## ScPtZn [Pnma], (210) surface
RPBE results
DFT (RPBE) adsorption energy for H*: -0.20 eV

## MoS2 with 5% WS2, doped with 10^20.6 cm⁻³ Nb and 10^16.3 cm⁻³ O, grown at 1100 °C with anion share 0 and 10^−4 bar of hydrogen, annealed at 675 °C
Our DFT code (r2SCAN) results
remark: hydrogen from H2 or its compound with the anion, whichever gives it the lower chemical potential; in holes, at the solubility limit
log10 of the doping limit in cm⁻³: 20.29

## CsBaInSe3 [Cmcm], (110) surface
r2SCAN+rVV10 results
surface energy γ: 0.4 J/m^2

## 10 µm of 3C-C, doped to 2e15 cm⁻³
Quantum ESPRESSO (PBE) results
reverse bias at breakdown: 2110 V
electron drift velocity v_d at breakdown: 1.72 10⁷ cm/s
hole ionization threshold: 6.30 eV